r2SCAN+rVV10 gives the etch step (*N)2(*NH)SiH + HF(g) + H2O(g) → (*N)(*NH)SiHF + *NH + H2O(g) (HF breaking the Si-N back bond (to *N), with H2O as the proton's relay) on β-Si3N4(0001) with 6.0 Si-H and 6.0 NH per nm² (1.50 nm² cell) (remark: this method missed its lab check on barriers; a better way to the gas may need less) an effective barrier (largest energy rise from an earlier to a later state along the pathway, including desorption) of 0.96 eV.
RPBE on rescaled rev-vdW-DF2 geometries gives inward diffusion of H at the Si-terminated MnP-type RhSi(011) surface (axes b < a < c, the most weakly bound atom of an adsorbed layer of 10.1 H atoms/nm² (8 per cell), with the others left on the surface, from its most stable site on the surface to that up to 2.15 Å deep) (remark: not checked against measurements) an overall activation barrier Ea (not ZPE-corrected) of 1.00 eV.